Formula; Symmetry; System; Method; Remark; Result
Ge-Ge bond of the germanium cluster model Ge(OH)₃-GeH₃ undergoing oxidation by H₂O₂ plus HCl in aqueous solution; -; 3 additional explicit waters, 1 M preassociated etchant, alternative (not the lowest) path, multistep oxidation; LC-ωPBE-D3(BJ)/SMD//B3LYP-D4; "this method missed its lab check; ωB97M-V's barriers for Ge and SiGe are far above those from measured etch rates"; Gibbs free energy barrier at 25 °C (largest rise from the reactants or any preceding minimum) 136.1 kJ mol⁻¹
O diffusion along the Σ13 (431)[-111] symmetric tilt grain boundary in fcc Cu; -; -; RPBE; the same calculation in r2SCAN missed its lab check; ΔE for moving the solute from its most stable bulk Cu site to the segregation site (negative = downhill) -1.05 eV
gaseous AsMe2(NEt2); -; name: (diethylamino)dimethylarsine; G0W0@ωB97X-D3(BJ)//ωB97X-D3(BJ); not checked against measurements; "negative of the energy of occupied level 15 relative to vacuum, counted from the highest, degenerate levels grouped 20.8 eV; negative of the energy of occupied level 16 relative to vacuum, counted from the highest, degenerate levels grouped 22.1 eV; negative of the energy of occupied level 17 relative to vacuum, counted from the highest, degenerate levels grouped 22.7 eV; negative of the energy of occupied level 18 relative to vacuum, counted from the highest, degenerate levels grouped 23.4 eV; negative of the energy of occupied level 19 relative to vacuum, counted from the highest, degenerate levels grouped 24.2 eV; negative of the energy of occupied level 20 relative to vacuum, counted from the highest, degenerate levels grouped 27.5 eV"
Co(iPr-amd)2 adsorbed on Co/Si-terminated CoSi(100) precovered with 5.1 Cl per nm²; -; 1.56 nm² cell, iPr-amd: N,N'-diisopropylacetamidinate; rev-vdW-DF2; "this method missed its lab check on clean surfaces; includes a transfer of charge that depends on the cell, and is probably overstated"; binding energy to the surface (negative if bound) -1.72 eV
single Sn adatom at a close-packed step of Ir(100); -; -; transition-state theory on r²SCAN+rVV10; this method missed its lab check on barriers; "step-down hop rate per path at 25 °C 1.4e-06 s⁻¹; step-down hop rate per path at 100 °C 0.0066 s⁻¹; step-down hop rate per path at 250 °C 100 s⁻¹; step-down hop rate per path at 400 °C 21000 s⁻¹"
theta-Al₂O₃; C2/m; Si_{Al}–Hf_{Al} center, charge -1, spin 1/2, on the Al site with 4 O at a mean 1.77 Å and the Al site with 6 O at a mean 1.93 Å, about Cs symmetry, nucleus: Al with 6 O at 1.82 to 2.03 Å, 4.59 Å from the atom with the most spin; DD-PBE0 on HSE06 geometries; -; "²⁷Al CQ -5.79 MHz; spin density integrated over the atom's Voronoi cell 0.009 electrons"
TaP; I41md; cleavage on the (100) plane, NbAs-type structure, a cut that shares one atomic plane's atoms between the two sides, with P outermost on one side and Ta and P on the other; r2SCAN; r2SCAN probably overstates the clean faces' magnetism; "unrelaxed E_sep (opening δ = 1.4 Å) 4.629 J/m2; unrelaxed E_sep (opening δ = 1.9 Å) 5.552 J/m2; unrelaxed E_sep (opening δ = 2.6 Å) 6.050 J/m2; unrelaxed E_sep (opening δ = 3.6 Å) 6.247 J/m2; unrelaxed W_sep at large separation 6.330 J/m2"
monoclinic ZrO₂; -; Nb_{Zr}–N_{O} center, charge -1, spin 1/2, on the O site with 4 Zr at a mean 2.21 Å, about C1 symmetry, nucleus: Zr with 7 O at 2.05 to 2.28 Å, 3.43 Å from the atom with the most spin; DD-PBE0 on HSE06 geometries; "hardly checked against measurements for such a metal; the isotropic part is numerically unsure by about 3 MHz; the isotropic part lacks core polarization"; isotropic component of the ⁹¹Zr hyperfine tensor -8.97 MHz